Calculated properties

compound	theory	remark	log10 of the forward rate constant in s⁻¹ (200 °C)	log10 of the forward rate constant in s⁻¹ (300 °C)	log10 of the forward rate constant in s⁻¹ (400 °C)	log10 of the backward rate constant in s⁻¹ (300 °C, per site at unit coverages)
Mo(PF₃)* → Mo* + PF₃* on the Mo(110) surface	harmonic transition-state theory on optB88-vdW//rev-vdW-DF2	the same calculation in rev-vdW-DF2 missed its lab check on barriers; no saddle, as the path falls straight to the products	10.2	10.6	10.9	12.5